Calculated properties

Sr2RuSbO6 in #14; r²SCAN; magnitude of ms(Ru) with SOC 0.63 μB
Cu4CrTe4 in I-42m; r²SCAN; magnitude of ms(Cr) with SOC 3.36 μB; total spin moment (SOC included) 2.58 μB per formula unit
CaPuO2Br in #11; r2SCAN+U; magnitude of ms(Pu) with SOC 4.03 μB
Tl3In3CrCl8 in #12; r2SCAN+U+rVV10; magnitude of ms(Cr) with SOC 3.48 μB
SrFe4Am3O12 in #6; r2SCAN+U; magnitude of ms(Fe) with SOC 3.90 μB; total spin moment (SOC included) 16.49 μB per formula unit
Rb2PbPuBr8 in #10; r2SCAN+rVV10; magnitude of ms(Pu) with SOC 3.82 μB; total spin moment (SOC included) 3.86 μB per formula unit
CuScTeO6 in #102; r²SCAN; magnitude of ms(Cu) with SOC 1.03 μB
RbPbCuCl5 in C2/c; r2SCAN+U+rVV10; magnitude of ms(Cu) with SOC 0.58 μB